DFT results

## ScNi4Al (Cmmm)
r2SCAN results
magnetic moment: 0.00 μ_B/atom